According to r2SCAN meta-GGA, ScIr2Zn (P4/mmm) has an ε_1 at 633 nm of 3.2 and an imaginary dielectric function ε_2(633 nm) of 25.
At the r2SCAN meta-GGA level, MgPdPt2 (P4/mmm) shows an ε_1 at 633 nm of -9.2 and an imaginary dielectric function ε_2(633 nm) of 19.
According to r2SCAN meta-GGA, CoHfSi2 (Immm) has an ε_1 at 633 nm of 10 and an imaginary dielectric function ε_2(633 nm) of 17.
According to r2SCAN meta-GGA, PaIr3 (Pm-3m) has an ε_1 at 633 nm of 8.8 and an imaginary dielectric function ε_2(633 nm) of 21.
At the r2SCAN meta-GGA level, Ir3Pu5 (I4/mcm) shows an ε_1 at 633 nm of -0.23 and an imaginary dielectric function ε_2(633 nm) of 27.
According to r2SCAN meta-GGA, Zn3Ag2Mg (C2/m) has an ε_1 at 633 nm of -21 and an imaginary dielectric function ε_2(633 nm) of 20.
According to r2SCAN meta-GGA, GaRh3CaSi (P-6m2) has an ε_1 at 633 nm of -5.9 and an imaginary dielectric function ε_2(633 nm) of 14.
At the r2SCAN meta-GGA level, RuCoScP2 (I-4m2) shows an ε_1 at 633 nm of 2.1 and an imaginary dielectric function ε_2(633 nm) of 17.
According to r2SCAN meta-GGA, CuRhCa3 (Pmmn) has an ε_1 at 633 nm of -2.9 and an imaginary dielectric function ε_2(633 nm) of 13.
According to r2SCAN meta-GGA, Ca2Mg7 (R-3m) has an ε_1 at 633 nm of -17 and an imaginary dielectric function ε_2(633 nm) of 11.
At the r2SCAN meta-GGA level, Ga9Hf2Mg (P4/mmm) shows an ε_1 at 633 nm of -14 and an imaginary dielectric function ε_2(633 nm) of 30.
According to r2SCAN meta-GGA, Ga3NbTi2 (Cmmm) has an ε_1 at 633 nm of 1.5 and an imaginary dielectric function ε_2(633 nm) of 17.
According to r2SCAN meta-GGA, RhMgSb (F-43m) has an ε_1 at 633 nm of -2.1 and an imaginary dielectric function ε_2(633 nm) of 7.4.
At the r2SCAN meta-GGA level, NiPd3Sn2 (Ibam) shows an ε_1 at 633 nm of -6.6 and an imaginary dielectric function ε_2(633 nm) of 20.
At the r2SCAN meta-GGA level, Sn3Zr5Sb (P6_3/mcm) shows an ε_1 at 633 nm of 0.78 and an imaginary dielectric function ε_2(633 nm) of 19.
According to r2SCAN meta-GGA, ZnZr6Mg (P4/mmm) has an ε_1 at 633 nm of -7.1 and an imaginary dielectric function ε_2(633 nm) of 21.
According to r2SCAN meta-GGA, TaNb2As (I-4) has an ε_1 at 633 nm of 2.4 and an imaginary dielectric function ε_2(633 nm) of 26.
At the r2SCAN+rVV10 level, Ca3Te2 (R-3m) shows an ε_1 at 633 nm of 5.3 and an imaginary dielectric function ε_2(633 nm) of 3.5.
According to r2SCAN meta-GGA, InAgRuLa2 (P2_1/m) has an ε_1 at 633 nm of -2.1 and an imaginary dielectric function ε_2(633 nm) of 21.
According to r2SCAN meta-GGA, Pt2Zr4O (I4/mmm) has an ε_1 at 633 nm of 2.4 and an imaginary dielectric function ε_2(633 nm) of 18.
At the r2SCAN meta-GGA level, AlMnFe2 (P4mm) shows an ε_1 at 633 nm of 0.22 and an imaginary dielectric function ε_2(633 nm) of 21.
According to r2SCAN meta-GGA, Zn6Mg3Ba2 (Cmmm) has an ε_1 at 633 nm of -11 and an imaginary dielectric function ε_2(633 nm) of 12.
At the r2SCAN meta-GGA level, HgTl2Pb2 (I4/mmm) shows an ε_1 at 633 nm of -22 and an imaginary dielectric function ε_2(633 nm) of 26.
According to r2SCAN meta-GGA, Mo3V8Ti (P3m1) has an ε_1 at 633 nm of 2.1 and an imaginary dielectric function ε_2(633 nm) of 36.